Y6O6(CN2)2Te (P-3m1) was studied in DFT-r2SCAN, where its theoretical density equals 4.79 g cm⁻³, its decomposition energy (negative if stable) equals 36 meV per atom and its E_coh equals 6.72 eV/atom. Within DFT-r2SCAN, Ca3Y2Ti3O12 (Ia-3d) is found to have a volume per atom of 14 Å³/atom. SiAsSe (C2) was studied in DD-r²SCANH with spin-orbit coupling, where its calculated E_gap equals 3.0 eV. A (0001)-oriented surface of hexagonal yttrium oxide (P-3m1) was studied in band alignment (HSE06, as a correction to r²SCAN), where its HSE06 CBO vs. GaAs equals 2.55 eV, its HSE06 valence band offset (hole barrier) from GaAs equals 1.84 eV and its minimum carrier injection barrier from GaAs at the lowest-energy surface in HSE06 equals 1.84 eV. A (110)-oriented surface of ScAsS (P4/nmm) was studied in r²SCAN+rVV10, where its electron work function equals 4.5 eV. Within DFT-r2SCAN, Mn5Ga2Ge (P4/mmm) is found to have a volume per atom of 14 Å³/atom. Within DFT-r2SCAN, thallium hexafluorogermanate (R-3m) is found to have a shear elastic modulus of 7 GPa and an elastic modulus (E) of 20 GPa. Within DFT-r2SCAN, O as a dilute alloying solute in Ta2WC2 (Immm) is found to have a heat of solution of oxygen on the carbon sublattice of -1.69 eV, a heat of solution of oxygen on the carbon sublattice at the solubility limit of 2.23 eV and a misfit volume of substitutional oxygen on the carbon sublattice of -0.7 Å3. Within DFT-HSE06, Ba2Cd3O5 (C2/m) is found to have a calculated minimum direct band gap of 2.37 eV and a bandgap calculated with spin–orbit coupling (SOC) of 1.78 eV. Cu7Si6O18 (R3) was studied in DFT-r2SCAN, where its K0 equals 83 GPa. GaAlO3 (R32) was studied in DFT-HSE06, where its formation energy from the elements equals -2.5 eV/atom. A (101)-oriented surface of CsIr2B2 (I4/mmm) was studied in r²SCAN+rVV10, where its electron work function equals 3.2 eV.